{"compound": "GaAl4N5", "space_group": "Immm", "method": "GGA-PBEsol", "hole effective mass (harmonic mean over directions) [m_0]": 0.670, "shear modulus (VRH average) [GPa]": 207.1, "E_Hill [GPa]": 489.9, "polycrystalline Poisson's ratio ν (Hill average)": 0.183, "longitudinal sound velocity v_l (polycrystalline) [km s⁻¹]": 10.51}
{"compound": "Ga7As6P", "space_group": "I-4m2", "method": "r2SCAN meta-GGA", "hole effective mass (harmonic mean over directions) [m_0]": 0.136}
{"compound": "GaAl3As3Sb", "space_group": "R3m", "method": "r2SCAN-L", "hole effective mass (harmonic mean over directions) [m_0]": 0.204}
{"compound": "CdHgZn2Te4", "space_group": "P3m1", "method": "DFT-LDA", "hole effective mass (harmonic mean over directions) [m_0]": 0.111}